Computed values

We ran HSE06 ΔSCF on r2SCAN geometries on a nearest-neighbor Sn_Si–Fᵢ pair in Si (charge -1, atom: Sn with 4 Si at 2.55 to 2.61 Å, part of the defect) (remark: such values missed their lab check, which had only other elements; one k-point can split like atoms by about 0.3 eV) and found that its Sn 3d core-level binding energy shift relative to substitutional Sn on the Si site in charge state 0 is -0.62 eV.